First-principles data

An In atom (bonded to 5 O; 3.28 Å from the defect) at interstitial H (charge -1; as a hydroxyl; nearest metals Ga at 2.3 Å, Ga at 2.8 Å, In at 3.3 Å, In at 3.3 Å and In at 3.6 Å) in a-InGaZnO4 model prepared by cooling at 270 K/ps was studied in LAK on r2SCAN geometries (remark: such values missed their lab check, which had only other elements; a learned potential made the glass; metals trap two of the electrons, and in HSE06 such forms are almost never as stable as charge +1), where its quadrupole coupling C_Q of ¹¹⁵In equals 335 MHz.